the gas-phase oxidative addition NbCp(CO)3 + H2O → NbHCp(OH)(CO)3
functional: transition-state theory with Eckart tunneling on ωB97M-V//ωB97X-D3(BJ)
remark: this method missed its lab check on rates; may be far slower at low pressure
log10 rate constant (cm3 molecule-1 s-1, 100 °C, high-P limit): -17.4
log10 rate constant (cm3 molecule-1 s-1, 200 °C, high-P limit): -16.6
log10 rate constant (cm3 molecule-1 s-1, 300 °C, high-P limit): -16.0
log10 rate constant (cm3 molecule-1 s-1, 400 °C, high-P limit): -15.6

amorphous 3:1:1 indium-gallium-zinc oxide, hydroxyl's O at interstitial H (charge +1)
functional: HSE06 on r2SCAN geometries
remark: such values missed their lab check; a learned potential made the glass; some sites aren't minima in HSE06; some sites include a lasting rearrangement of the glass
absolute value of C_Q(¹⁷O), averaged over 32 sites: 5.39 MHz
¹⁷O NMR quadrupolar coupling magnitude abs(C_Q), lowest of 32 sites: 3.28 MHz
maximum absolute nuclear quadrupole coupling constant C_Q of oxygen-17 among 32 sites: 6.89 MHz
SD (1σ) of abs(C_Q) for ¹⁷O over 32 sites: 0.92 MHz
¹⁷O NMR quadrupolar coupling magnitude abs(C_Q), averaged over the 5 sites with 2 O–In and 1 O–Zn bonds each: 5.70 MHz
average of abs(C_Q) for oxygen-17 over the 13 sites where it is bound to 3 In: 5.25 MHz

Na substituted at the Ta position in non-crystalline Ta50Si20N30, mean of the per-site values
functional: RPBE on r2SCAN geometries
remark: not checked against measurements; a learned potential made the glass; only 2 sites gave a value; sites were chosen for an easy hop of the host's atom
vacancy binding energy, Eb, with a neighbouring Ta vacancy (positive if attractive): 0.38 eV

reactant complex of the gas-phase ligand exchange Cu(dmap)2 + Al(CH3)3 → Cu(dmap)(CH3) + Al(dmap)(CH3)2, doublet; dmap: 1-dimethylamino-2-propoxide
functional: ωB97M-V//ωB97X-D3(BJ)
remark: not checked against measurements
ΔH(298 K) relative to separated reactants: -152.3 kJ/mol

dissociation step [Mg(C2H4NO2)(H2O)4]⁺ = [Mg(C2H4NO2)(OH)(H2O)3] + H⁺ (aqueous), ligand, in any protonation state: glycinate
functional: PBE0-D3(BJ)/SMD//B3LYP-D4 with 12 explicit outer waters
remark: the same calculation in ωB97M-V/SMD missed its lab check; the method's mean absolute error on like measurements is 2.2 log units
pK_a at 25 °C: 8.8

hydroxylated cubic bixbyite In2O3(111) with 3.4 bridging OH groups per nm², reaction O-InCl2* + H2O → O-InCl(OH)* + HCl (co-reactant's ligand exchange; following O-H* + InCl3 → O-InCl2* + HCl; the grafted In is bonded to one O and one OH of the surface), lateral cell area of 1.78 nm²
functional: transition-state theory on RPBE//r2SCAN+rVV10
remark: r2SCAN+rVV10 missed its lab check on barriers; a higher saddle may lie on the way; the products lie above the transition state; the saddle may be that of another motion
base-10 logarithm of the rate constant (s⁻¹) at 400 °C, with the adsorbed state as the initial state: 5.4

homogeneous gas reaction in which AlH2(CH3) and BH3 swap ligands to yield AlH3 and BH2CH3
functional: ωB97X-D3(BJ)
R_Al–C (reacting bond in reactant 1): 1.95 Å
Mayer bond order of the first reactant's reacting aluminum–carbon bond: 1.07
Hirshfeld partial charge on the Al atom of the first reactant: 0.52 e
B–H bond length (reacting bond, second reactant): 1.20 Å
B–H Mayer bond order in the second reactant (reacting bond): 0.98
Hirshfeld charge on B in the second reactant: 0.18 e

niobium disilicide (NbSi2) (space group P6222), vacancy-mediated migration of Au, substitutional on the Si site, paired with a Si vacancy, chemical potentials limited by the elemental phases or spontaneous vacancy formation, competing compounds neglected
functional: PBEsol on r2SCAN geometries
remark: the same calculation in r2SCAN missed its lab check; diffusion in real samples may be far faster
activation energy of diffusion with equilibrium vacancies, Nb-rich: 2.46 eV
activation energy of diffusion with equilibrium vacancies, Si-rich: 3.45 eV

amorphous-phase GeSe2, reaction Ge-Se + HF → Ge-F + H-Se of one molecule with one Ge-Se bond, one bond selected for low E_product, r = 2.4 Å, θ(Ge–Se–Ge) = 79°, nearest neighbors of attacked Ge: 4 Se, of leaving Se: 2 Ge
functional: transition-state theory on r2SCAN+rVV10
remark: not checked against measurements; a learned potential made the glass; may be several orders of magnitude too high; the highest of 2 saddles; no tunnelling or back reaction
log10(k/s⁻¹) at 25 °C, with the molecule already next to the bond: -6.0
common logarithm of the rate per bond in s⁻¹ at sorption equilibrium with 1 bar of gas at 25 °C: -6.4

hexagonal lanthanum oxide, defect pair of a H interstitial and a Si-on-La substitution, charge +1, spin 1/2, about C1 symmetry, nucleus: La with 7 O at 2.34 to 2.75 Å, 6.74 Å from the atom with the most spin
functional: DD-PBE0 on HSE06 geometries
remark: this charge is never the stable one; probably depends on the cell's size
site spin magnetisation (Voronoi-cell integration): 0.005 electrons

rhenium (Re) (space group P63/mmc), free-standing 0.45 nm thick (0001) film, 2-layer slab
functional: PBEsol on rescaled r2SCAN geometries
remark: this method missed its lab check on elements' work functions
workfunction ϕ: 4.92 eV

F_O in amorphous In-Ga-Zn-O (In:Ga:Zn = 1:4:1), EF = EC, relative to ½F2 and ½O2, O site bonded in the pristine host to Ga at 1.82, 2.03 and 2.18 Å and In at 2.34 Å
functional: HSE06 (relaxed in HSE06)
remark: a learned potential made the glass; not checked against measurements; one site in one model
formation energy in charge state +1: -0.11 eV
formation energy in charge state -1: 0.28 eV